Crystal & Space group & Case & Method & Remark & Result \\
\hline
Ba2ScFeO6 & Fm-3m & - & r2SCAN & not the ground state & formation energy -2.7 eV/atom \\
TiCu2Ga & P4/mmm & - & r2SCAN & - & ρ 7.444 g/cc; avg. NN distance r$_{NN}$ 2.671 Å; lattice parameter a 3.828 Å; c 3.725 Å; ⟨d$_{NN}$⟩ (Ga site, 12-fold coordination) 2.683 Å \\
wurtzite-stannite Ag$_{2}$ZnSiS$_{4}$ & - & - & SCAN+rVV10 & - & electron effective mass m* 0.22 mₑ \\
Zn$_{6}$S$_{3}$SeTe$_{2}$ & No. 156 & - & r2SCAN & - & lowest ω$_{opt}$(Γ) (< 0 if imaginary) 32.05 cm⁻¹; direction-averaged lattice contribution to the thermal conductivity at 300 K 8.060 W/(m K); lattice thermal conductivity perpendicular to the c axis at 300 K 9.236 W/(m K); orientation-averaged phonon thermal conductivity at 300 K for isotopically pure material 8.329 W/(m K) \\
HfGaAl & No. 51 & - & PET-MAD-S 1.6 (machine-learned potential) & - & formation energy -0.4 eV/atom \\
Pt$_{3}$Pd$_{2}$ & No. 164 & - & LAK & - & DOS within ~0.2 eV of E$_{F}$ 1.685 states/eV per atom \\
N2Te3O2 & C2/c & - & rMGGAC & doubtful & DOS within ~0.4 eV of E$_{F}$ 0.188 states/eV per atom \\
Ta$_{2}$TiFe$_{3}$Co$_{3}$Si$_{3}$ & No. 44 & - & PBEsol & - & net magnetization 0.4 μB per atom \\
SrCdF$_{4}$ & No. 88 & - & PBEsol+D3 & - & electron effective mass m* 0.52 mₑ \\
Sr$_{2}$AgAuO$_{4}$ & No. 12 & -0.5% isotropic strain within the (100) plane & HSE06 & - & lattice parameter a 7.077 Å; lattice constant b 9.803 Å; c 3.591 Å; ρ 7.253 g/cc; avg. NN distance r$_{NN}$ 2.145 Å; minimum first-shell distance around Sr 2.543 Å \\
GaO (gallium(II) oxide) & No. 139 & - & revPBE0 & - & computed smallest valence-to-conduction band gap at the same k-point 3.548 eV \\
Li$_{3}$Au$_{3}$H$_{4}$F$_{2}$ & No. 8 & - & LDA & - & formation energy -0.9 eV/atom \\
ordered In$_{0.5}$Ga$_{0.5}$S$_{0.5}$Te$_{0.5}$ & No. 164 & -1.5% isotropic strain within the (0001) plane & BEEF-vdW & - & strain-induced change in total energy 3.163 meV/atom; mean in-plane stress σ$_{∥}$ (positive = tensile) -1.026 GPa \\
In$_{3}$PAsBi & No. 44 & - & PET-MAD-S 1.6 (machine-learned potential) & - & K$_{0}$ 51 GPa \\
ordered Mg$_{0.75}$Zn$_{0.25}$S$_{0.5}$Te$_{0.5}$ & No. 25 & - & PBEsol+D3(BJ) & doubtful: it includes the strain energy of another functional's geometry & formation energy -0.9 eV/atom \\
CaAl$_{2}$O$_{4}$ (calcium monoaluminate) & No. 11 & +1.6% isotropic strain within the (001) plane & HSE06 & - & lowest ω$_{opt}$(Γ) (< 0 if imaginary) 141.4 cm⁻¹ \\